Formula; Symmetry; Case; Functional; Result
BaSrSeSO8; P3m1; +0.5% biaxial strain in the (10-10) plane; DFT (PBEsol); "lowest zone-center optical phonon frequency (negative if imaginary) -54.94 cm^-1; average electronic part of the relative permittivity 2.591; isotropically averaged refractive index n(λ → ∞) 1.610"
CsAgTe; P-6m2; -; HSE06 hybrid DFT; computed bandgap energy 1.31 eV